DFT results

Q: What does PET-OMAD-S (machine-learned potential) give for ordered Zr0.5Ti0.5C [No. 12]?
A: The formation energy is -0.86 eV atom⁻¹.

Task: estimate the PBE+D3(BJ) result for SbVTe4 [No. 31] (-3% biaxial strain in the (001) plane, other dimensions held).
Answer: density of states N(E) averaged over approximately E_F ± 0.4 eV 0.670 states/eV per atom